First-principles data

r2SCAN+rVV10 run on clean Co(0001) surface, surface Co atom (bonded to 9 Co, and to N of the adsorbate; 0.2 Å above the adsorbate-free surface's top heavy atom) beside intact adsorbed HNMe2, surface concentration Γ = 1.19 nm⁻² finished: minimum Co–Co bond length = 2.49 Å, longest Co–Co bond = 2.55 Å, length of the Co-N bond to the adsorbed species = 2.12 Å